r²SCAN+SOC gives TaPt3 (P-6m2, no. 187) a formation enthalpy of -0.34 eV/atom.
MACE-MPA-0 (machine-learned potential) predicts that YSc2Pd3 (P4/mmm, no. 123) has a formation enthalpy of -0.89 eV/atom.
SG4 predicts that MgVIrZn (F-43m, no. 216) has a formation enthalpy of -0.22 eV/atom.
BEEF-vdW predicts that an isolated sheet of Mn2Ga2Se5 (remark: not the ground state; doubtful: it includes the strain energy of another functional's geometry) has a formation enthalpy of -0.51 eV/atom.
rSCAN predicts that In2H2SeS (P1, no. 1) ((1+1) SL) (remark: doubtful: it includes the strain energy of another functional's geometry) has a formation enthalpy of -0.46 eV/atom.
PBEsol predicts that CsKAu2Cl8 (P-1, no. 2) ((2+2) SL) has a formation enthalpy of -0.99 eV/atom.
HSE06 gives BaSrIn2Sn2H2 (Pm, no. 6) ((1+1) SL) a formation enthalpy of -0.48 eV/atom.
r2SCAN gives Mg3ZnS2Te2 (Pmm2) a formation enthalpy of -1.15 eV/atom.